a-HfO₂ (6.7 OH/nm²), surface O atom (bonded to H and Hf, and to Ti of the adsorbate; 0.3 Å below the adsorbate-free surface's top heavy atom) beside intact adsorbed Ti(OMe)4, adsorbed at an areal density of 0.84/nm² by PBEsol ΔSCF on r2SCAN+rVV10 geometries (remark: its lab check passed, but had no case like this; one small patch, and a learned potential made the glass; a bond of the surface opens) → core-level O 1s binding energy (from the vacuum level of the adsorbate-free surface, calibrated to one measured line) 536.24 eV, core-level O 1s binding-energy shift (relative to the substrate's own line) 1.73 eV
SiO₂(101) (α-cristobalite, single SiOH: 4.9 nm⁻²), O atom (in C3H9O4Si; bonded to C and Si; accepting an H bond from O) of the adsorbed product of the step O-SiHMe(OEt)* + O3 → O-SiH(OEt)(OOOMe)* (earlier: SiHMe(OEt)2 binds at O-H and loses OEt as EtOH), adsorbed at an areal density of 0.61/nm² by HSE06 ΔSCF on r2SCAN+rVV10 geometries (remark: its lab check passed, but had no case like this; the product may have lower forms) → core-level O 1s binding energy (from the vacuum level of the adsorbate-free surface, calibrated to one measured line) 538.14 eV, core-level O 1s binding-energy shift (relative to the substrate's own line) 0.19 eV
hydroxylated anatase TiO₂(001) slab with 4.7 terminally bound OH per nm² of surface, surface O atom (bonded to Ti, and to Ti of the adsorbate; 0.1 Å above the adsorbate-free surface's top heavy atom; one of 2 alike) beside the adsorbed product of the step O-H* + O-Ti(C5H5)(NMe2)2* → (O)2Ti(C5H5)(NMe2)* + HNMe2 (earlier: TiCp(NMe2)3 binds at O-H and loses NMe2 as HNMe2), adsorbed at an areal density of 0.78/nm² by HSE06 ΔSCF on r2SCAN+rVV10 geometries (remark: its lab check passed, but had no case like this; the real surface's full reconstruction is left out; the product may have lower forms) → core-level O 1s binding energy (from the vacuum level of the adsorbate-free surface, calibrated to one measured line) 535.50 eV, core-level O 1s binding-energy shift (relative to the substrate's own line) -0.26 eV
hydroxylated (0001) surface of hexagonal La₂O₃ with 10.0 OH groups per nm², surface O atom (bonded to H and 2 La, and to Zr of the adsorbate; donating an H bond to O; level with the adsorbate-free surface's top heavy atom; one of 2 alike) beside the adsorbed product of the step O-H* + ZrCl4 → O-ZrCl3* + HCl, adsorbed at an areal density of 0.83/nm² by HSE06 ΔSCF on r2SCAN+rVV10 geometries (remark: its lab check passed, but had no case like this; one of several forms of this termination; the surface is metastable, as it has a lower form; the product may have lower forms; a little less sure, as it converged slowly) → core-level O 1s binding energy (from the vacuum level of the adsorbate-free surface, calibrated to one measured line) 534.63 eV
clean m-ZrO₂(1̄11), surface O atom (bonded to 3 Zr, and to Ti of the adsorbate; 0.4 Å below the adsorbate-free surface's top heavy atom) beside intact adsorbed Ti(NMe2)4, adsorbed at an areal density of 0.75/nm² by r2SCAN ΔSCF on r2SCAN+rVV10 geometries (remark: its lab check passed, but had no case like this) → core-level O 1s binding energy (from the vacuum level of the adsorbate-free surface, calibrated to one measured line) 534.90 eV, core-level O 1s binding-energy shift (relative to the substrate's own line) -0.25 eV, initial-state part of the O 1s shift (relative to the substrate's own line) -0.15 eV, final-state (screening) part of the O 1s shift (relative to the substrate's own line) -0.10 eV
hydroxylated α-Al₂O₃(0001) surface with 15.3 bridging OH groups per nm², O atom (in a molecule with no bond to the surface; bonded to C; accepting 2 H bonds from O) of intact adsorbed benzaldehyde, adsorbed at an areal density of 0.73/nm² by HSE06 ΔSCF on r2SCAN+rVV10 geometries (remark: its lab check passed, but had no case like this; less sure, as electrons probably drifted into a level that the hole pulls down) → core-level O 1s binding energy (from the vacuum level of the adsorbate-free surface, calibrated to one measured line) 536.39 eV, core-level O 1s binding-energy shift (relative to the substrate's own line) 2.23 eV